First-principles data

- zinc-blende BeS (F-43m), Bi substituting for Be, 12.5% Bi: DFT-LDA calculated largest spacing between adjacent energy levels near the Fermi level 0.703 eV, calculated energy gap between occupied and unoccupied states 0.000 eV; vs experiment: undoped BeS (F-43m): band gap 5.5 eV
- USeTe (Pnma): DFT-LDA calculated energy gap 0.00 eV